First-principles data

orthorhombic BaBF5 [Pmn21, #31], Ge_B, 1 in every 4 substituted; HSE06; calculated maximum gap around the Fermi energy 3.497 eV; calculated energy of the lowest unoccupied state relative to the highest occupied state 2.651 eV; net spin magnetisation per cell 1 μB
Zr3Pt2AuAl3 [P-62m]; HSE06; calculated band-gap energy 0.00 eV
rhombohedral Hf2Ti2C3N [R-3m, #166]; MACE-MPA-0 (machine-learned potential); volume 11.3 Å^3/atom
lithium niobate-type MgTiO3, Bi_Ti, 1 in every 8 substituted; HSE06 (remark: doubtful: it includes the strain energy of another functional's geometry); substitution energy 8.28 eV